{"compound": "H₂FeO₂", "space_group": "#164", "system": "2D form, 1 layer", "method": "vdW-DF", "magnetic moment per atom [Bohr magnetons per atom]": 0.80}
{"compound": "CuPt", "system": "(112̄0)-cut slab, about 10 Å thick ({110} on the underlying cubic axes), with Ni for the outermost Cu", "method": "r2SCAN", "magnetic moment per atom [Bohr magnetons per atom]": 0.20}
{"compound": "PdCo2", "space_group": "P63/mmc", "system": "(10-10) surface, 10.9 Å film", "method": "PBE", "magnetic moment per atom [Bohr magnetons per atom]": 1.37}
{"compound": "MnTe₂", "system": "(001)-cut slab, about 8 Å thick, with Cr for the outermost Mn", "method": "LDA", "magnetic moment per atom [Bohr magnetons per atom]": 0.81}
{"compound": "VNbHf₆N₈", "space_group": "#10", "method": "r2SCAN", "magnetic moment per atom [Bohr magnetons per atom]": 0.07}
{"compound": "tetragonal Fe2As", "space_group": "P4/nmm", "system": "(100) surface, 9.2 Å film", "method": "PBEsol", "magnetic moment per atom [Bohr magnetons per atom]": 1.42}
{"compound": "(110)-oriented B2 CoSi surface", "system": "5.8 Å film", "method": "PBE", "magnetic moment per atom [Bohr magnetons per atom]": 0.11}
{"compound": "(110)-oriented NiCoBeGe surface", "space_group": "#216", "system": "5.8 Å film", "method": "PBE", "magnetic moment per atom [Bohr magnetons per atom]": 0.00}